Calculations on cation–anion codoped Pca2₁ ZrO2 (Sc on 3.12% of cation sites, H on 1.56% of anion sites) (stress-free, single Zr31ScO63H special quasirandom structure, collective polarization reversal through the nonpolar tetragonal intermediate) with r²SCAN+rVV10 (remark: not checked against measurements) yield an activation barrier for ferroelectric switching of 41.4 meV per formula unit, an energy of the switched state referenced to the as-built state, dopants staying on the same sites of 3.1 meV per formula unit and a Psp (half the switching charge along c) of 52.3 μC/cm2.

With ωB97M-V/SMD//B3LYP-D4 with no outer waters and a literature proton hydration energy, we obtain for the aqueous equilibrium [Hf(C2H5NO2)(OH)2(H2O)3]²⁺ ⇌ [Hf(C2H4NO2)(OH)2(H2O)3]⁺ + H⁺ (ligand, in any protonation state: glycinate) (remark: this method missed its lab check; the method's mean absolute error on like measurements is 4.1 log units) a pKa value at 25 °C of -0.8 and a standard reaction free energy ΔG° at 25 °C of -4.6 kJ/mol.